Computed values

AlBeCdCuTe$_{4}$ (I-4) by r²SCAN+rVV10 => magnetic moment per atom 0.0 μB per atom
Sn$_{8}$BeLa$_{16}$Ca$_{7}$O$_{48}$ (P1) by hybrid DFT (HSE06) => magnetic moment per atom 0.0 μB per atom
VTlO$_{3}$ (Pbcm) by DFT (r2SCAN) => magnetic moment per atom 0.0 μB per atom
ordered Ta$_{0.5}$Nb$_{0.5}$N (P6$_{3}$mc) by DFT (r2SCAN) => magnetic moment per atom 0.0 μB per atom
Mg4TiGe3As8 (P-4) by DFT (r2SCAN) => magnetic moment per atom 0.0 μB per atom
Li6TeS2 (I4/mmm) by hybrid DFT (HSE06) => magnetic moment per atom 0.0 μB per atom
La17ScZn17GeSi18 (Pm) by DFT (r2SCAN) => magnetic moment per atom 0.0 μB per atom
Cs3Na2SnP3 (Cmce) by r²SCAN+rVV10 => magnetic moment per atom 0.0 μB per atom